DFT results

Formula	Space group	Case	Functional	E_vac − E_F [eV]
monoclinic NiRhBi4	P2_1/c, #14	(010) surface plane, without spin polarization	r²SCAN+rVV10	3.93
FeZr6Br12	R-3	(3-1-21) surface	r²SCAN+rVV10	3.63
Pd5AlTe2	I4/mmm	(001) surface	DFT-r2SCAN	4.63
tetragonal SrCu2Si2	I4/mmm, #139	(101) surface plane	DFT-r2SCAN	2.30
orthorhombic V6Mo5Ru	Immm, #71	(011) surface plane	DFT-r2SCAN	3.88
tetragonal W2Ge3Si	P-4m2, #115	(111) surface plane	DFT-r2SCAN	4.60
NbAs	I41md	(110) surface	r²SCAN+rVV10	4.04
trigonal Ti6O2N	P-31m, #162	(10-10) surface plane	DFT-r2SCAN	3.22
orthorhombic TiBeSi	Pnma, #62	(301) surface plane	DFT-r2SCAN	4.06
trigonal Mg6Zr2C	P-3m1, #164	(0001) surface plane	DFT-r2SCAN	3.90
cubic Ti13Pt19N6	Pm-3m, #221	(110) surface plane	DFT-PBEsol	4.56
cubic LiIr4Bi12	Im-3, #204	(110) surface plane	r²SCAN+rVV10	4.16